ordered Sn0.1Si0.9 (I-4, #82), Al_Sn, 1/4 substitution by DFT (PBEsol) (remark: doubtful) => substitution energy 0.4 eV
In4AlSb5 (F222), Mg substituting for In (site 2 of 2), 1 in 12 by HSE06 hybrid DFT => substitution energy 0.4 eV